Within HSE06, S substituting for Se in Cu2SiSe4 (I-42m) (1 in 20) (remark: doubtful: it includes the strain energy of another functional's geometry) is found to have a ΔE_sub of -0.2 eV.
Ti substituting for Bi in SrBi2O6 (P-31m) (1 in 6) was studied in LDA+U, where its cell spin magnetic moment equals 0.999 μ_B and its maximum atom-resolved spin moment equals 0.123 μ_B.